DFT results

orthorhombic CsYCdS$_3$ (Cmcm) by r2SCAN+rVV10 → field gradient Vzz (Cd) -8.89 ×10²¹ V/m², field gradient's asymmetry (Cd) 0.10
Ba2BiNbO6 (C2/m) by r2SCAN → energy of formation -2.69 eV/atom
rhombohedral Sc$_2$Co$_3$Si (R$\bar{3}$m) by r2SCAN → net moment 0.44 μB/atom
tetragonal LaAgAsO (P4/nmm) by r2SCAN → absorption of a small sphere in water (400 to 700 nm) 3.8 μm²/μm³, absorption of a small sphere in water (700 to 1350 nm) 19 μm²/μm³